When PtBa3As4 in Immm, orthorhombic is calculated with r2SCAN+rVV10, the field gradient Vzz (As) is 24.1 ×10²¹ V/m², the field gradient's asymmetry (As) is 0.64, the quadrupole coupling size (As) is 181 MHz and the highest NQR line (As) is 96.7 MHz.
When AgYYbS3 in C2/m, monoclinic is calculated with r2SCAN, the field gradient Vzz (Ag) is -7.14 ×10²¹ V/m², the field gradient's asymmetry (Ag) is 0.12, the field gradient Vzz (Y) is -1.18 ×10²¹ V/m² and the field gradient's asymmetry (Y) is 0.15.
We ran r2SCAN+U on Ag2NiPO4 in Pmn21 and found that its field gradient Vzz (P) is -0.64 ×10²¹ V/m² and its field gradient's asymmetry (P) is 0.77.
We ran r2SCAN+rVV10 on BiLa8Sb5 in I-4, tetragonal and found that its field gradient Vzz (Bi) is 12.8 ×10²¹ V/m², its field gradient's asymmetry (Bi) is 0.00, its quadrupole coupling size (Bi) is 131 MHz and its highest NQR line (Bi) is 21.8 MHz.
We ran r2SCAN on Ti3Mn3GeSi2 in P-62m and found that its field gradient Vzz (Si) is 0.47 ×10²¹ V/m² and its field gradient's asymmetry (Si) is 0.00.
We ran r2SCAN+rVV10 on AgYBaS3 in C2/m, monoclinic and found that its field gradient Vzz (Ag) is -5.62 ×10²¹ V/m², its field gradient's asymmetry (Ag) is 0.30, its field gradient Vzz (Ba) is 4.11 ×10²¹ V/m², its field gradient's asymmetry (Ba) is 0.98, its quadrupole coupling size (Ba) is 23.5 MHz and its highest NQR line (Ba) is 13.5 MHz.
We ran r2SCAN on Ga3Sc2La in P4/mmm, tetragonal and found that its field gradient Vzz (La) is -10.3 ×10²¹ V/m², its field gradient's asymmetry (La) is 0.00, its quadrupole coupling size (La) is 51.4 MHz, its highest NQR line (La) is 11.0 MHz, its field gradient Vzz (Sc) is 0.50 ×10²¹ V/m² and its field gradient's asymmetry (Sc) is 0.00.
We ran r2SCAN on La8CoPdPt2 in P2/m and found that its field gradient Vzz (Co) is -5.95 ×10²¹ V/m², its field gradient's asymmetry (Co) is 0.92, its quadrupole coupling size (Co) is 60.4 MHz, its highest NQR line (Co) is 11.8 MHz, its field gradient Vzz (Pd) is -11.0 ×10²¹ V/m² and its field gradient's asymmetry (Pd) is 0.85.
When MgCrO4·5H2O in P-1, triclinic is calculated with r2SCAN+rVV10, the field gradient Vzz (Cr) is -0.79 ×10²¹ V/m², the field gradient's asymmetry (Cr) is 0.65, the quadrupole coupling size (Cr) is 2.85 MHz and the highest NQR line (Cr) is 1.52 MHz.
We ran r2SCAN on AuAg2Ca3 in Cmmm, orthorhombic and found that its field gradient Vzz (Ag) is -0.82 ×10²¹ V/m² and its field gradient's asymmetry (Ag) is 0.58.
We ran r2SCAN+U on Co6OF11 in P1, triclinic and found that its field gradient Vzz (O) is -3.41 ×10²¹ V/m², its field gradient's asymmetry (O) is 0.30, its quadrupole coupling size (O) is 2.11 MHz and its highest NQR line (O) is 0.622 MHz.
When ZnPd3 in Pmmn, orthorhombic is calculated with r2SCAN, the field gradient Vzz (Zn) is 0.39 ×10²¹ V/m², the field gradient's asymmetry (Zn) is 0.07, the quadrupole coupling size (Zn) is 1.15 MHz and the highest NQR line (Zn) is 0.345 MHz.
We ran r2SCAN+rVV10 on C10H12Cl2CuN4O2 in P-1 and found that its field gradient Vzz (Cu) is -12.7 ×10²¹ V/m², its field gradient's asymmetry (Cu) is 0.25, its quadrupole coupling size (Cu) is 67.6 MHz and its highest NQR line (Cu) is 34.2 MHz.
We ran r2SCAN on Sc2Mg3Cu4 in P-3m1 and found that its field gradient Vzz (Sc) is 0.37 ×10²¹ V/m², its field gradient's asymmetry (Sc) is 0.00, its quadrupole coupling size (Sc) is 1.97 MHz and its highest NQR line (Sc) is 0.423 MHz.
When Fe2Ba2OS2F2 in I4/mmm, tetragonal is calculated with r2SCAN, the field gradient Vzz (Ba) is -3.68 ×10²¹ V/m², the field gradient's asymmetry (Ba) is 0.02, the quadrupole coupling size (Ba) is 21.0 MHz, the highest NQR line (Ba) is 10.5 MHz, the field gradient Vzz (Fe) is 9.71 ×10²¹ V/m² and the field gradient's asymmetry (Fe) is 0.03.
When Mo2WTe2Se4 in P3m1, trigonal is calculated with r2SCAN+rVV10, the field gradient Vzz (W) is -19.3 ×10²¹ V/m² and the field gradient's asymmetry (W) is 0.00.
We ran r2SCAN+U on PbFe3O13P3 in P2_1/m, monoclinic and found that its field gradient Vzz (Pb) is 4.38 ×10²¹ V/m² and its field gradient's asymmetry (Pb) is 0.30.
When GaFe2Y in Pmma, orthorhombic is calculated with r2SCAN, the field gradient Vzz (Y) is -3.77 ×10²¹ V/m², the field gradient's asymmetry (Y) is 0.71, the field gradient Vzz (Ga) is 4.54 ×10²¹ V/m², the field gradient's asymmetry (Ga) is 0.22, the quadrupole coupling size (Ga) is 18.8 MHz and the highest NQR line (Ga) is 9.46 MHz.
We ran r2SCAN on IrPdPt2 in P4/mmm and found that its field gradient Vzz (Pd) is 1.06 ×10²¹ V/m², its field gradient's asymmetry (Pd) is 0.00, its quadrupole coupling size (Pd) is 16.9 MHz and its highest NQR line (Pd) is 5.08 MHz.
We ran r2SCAN on chromium(II) hydride in I4/mmm, tetragonal and found that its field gradient Vzz (Cr) is 3.69 ×10²¹ V/m², its field gradient's asymmetry (Cr) is 0.00, its quadrupole coupling size (Cr) is 13.4 MHz, its highest NQR line (Cr) is 6.69 MHz and its field gradient Vzz (H) is -0.04 ×10²¹ V/m².
When Hf4AlC2S in P-6m2 is calculated with r2SCAN, the field gradient Vzz (S) is 3.71 ×10²¹ V/m², the field gradient's asymmetry (S) is 0.00, the quadrupole coupling size (S) is 6.23 MHz and the highest NQR line (S) is 3.11 MHz.
When FeSiP3O11 in R-3c is calculated with r2SCAN+U, the field gradient Vzz (Fe) is -0.68 ×10²¹ V/m², the field gradient's asymmetry (Fe) is 0.00, the field gradient Vzz (Si) is 0.031 ×10²¹ V/m², the field gradient's asymmetry (Si) is 0.00, the field gradient Vzz (P) is -5.46 ×10²¹ V/m² and the field gradient's asymmetry (P) is 0.94.
When AuPt2ZnO6 in Cmmm, orthorhombic is calculated with r2SCAN, the field gradient Vzz (Zn) is 5.56 ×10²¹ V/m², the field gradient's asymmetry (Zn) is 0.30, the quadrupole coupling size (Zn) is 16.4 MHz and the highest NQR line (Zn) is 4.83 MHz.
When ordered Hg0.5Cd0.5I2 in P-4m2, tetragonal is calculated with r2SCAN+rVV10, the field gradient Vzz (Cd) is -1.23 ×10²¹ V/m² and the field gradient's asymmetry (Cd) is 0.00.